DFT results

crystal & symmetry & theory & result \\
\hline
CsRb2InBr3Cl & Pm & r2SCAN meta-GGA & mean distance from Br to its 6 nearest neighbours 3.468 Å; mean distance from Cl to its 6 nearest neighbours 3.401 Å \\
RbKTl2Br4 & P2/m & HSE06 hybrid DFT & mean distance from Br to its 6 nearest neighbours 3.399 Å \\